Simulation summary

When pyrite-type GeN2 ((001)-plane biaxial strain: +1.5%) is calculated with GGA-PBEsol, the low-frequency dielectric constant is 17.
When Ge1 Hf1 O8 Si2 (Cmm2) (at a pressure of 3 GPa) is calculated with r²SCAN, the low-frequency dielectric constant is 28.
When Hg2V2O7 (C2/m) is calculated with GGA-PBEsol, the low-frequency dielectric constant is 18.
We ran GGA-PBEsol on Cs2 Li1 Na1 S2 (P-4m2) and found that its low-frequency dielectric constant is 11.
When Br4 Rb2 Se1 (I4/mmm) ((110)-plane biaxial strain: +2%) is calculated with r²SCAN, the low-frequency dielectric constant is 7.
When ScWN3 (Ama2) is calculated with r²SCAN, the low-frequency dielectric constant is 27.
We ran GGA-PBEsol on Cd1 Se1 Te4 Zn4 (Imm2) (remark: doubtful) and found that its low-frequency dielectric constant is 12.
When rock-salt calcium telluride is calculated with GGA-PBEsol, the low-frequency dielectric constant is 12.
We ran r²SCAN on ilmenite-type sodium niobate and found that its low-frequency dielectric constant is 14. Measurements on NaNbO3 (perovskite, Pbcm) find a static permittivity of 350.
When K2ScF5 (P4/mmm) is calculated with r²SCAN, the low-frequency dielectric constant is 12.
When CsAuCdSe2 (Cmme) (+1.5% biaxial strain in the (001) plane, other dimensions held) is calculated with GGA-PBEsol, the low-frequency dielectric constant is 12.
When Y2S3 (P-3m1) is calculated with r²SCAN, the low-frequency dielectric constant is 21.
We ran GGA-PBEsol on H4 S2 Se1 Te1 Y4 (C2/m) and found that its low-frequency dielectric constant is 16.
We ran GGA-PBEsol on Cs4 Pt2 S2 Se1 Te1 (Cm) (at a pressure of 2 GPa) (remark: doubtful) and found that its low-frequency dielectric constant is 10.
When zinc aluminum selenide (P-42m) (+0.75% strain applied along the [110] axis) is calculated with PBEsol+U, the low-frequency dielectric constant is 9.
When KHI2 (I4/mcm) is calculated with GGA-PBEsol, the low-frequency dielectric constant is 9.